Calculated properties

With r2SCAN meta-GGA, we obtain for Zn3Au2Sr3 (Cmcm, #63) a field gradient Vzz (Au) of 23.7 ×10²¹ V/m², a field gradient's asymmetry (Au) of 0.10, a quadrupole coupling size (Au) of 314 MHz and a highest NQR line (Au) of 157 MHz.